{"compound": "MgZnO₂", "space_group": "P3m1", "system": "+1% (0001) biaxial strain", "method": "MACE-MPA-0 (machine-learned potential)", "lowest optical phonon at the zone centre (negative if imaginary) [cm⁻¹]": 129.9}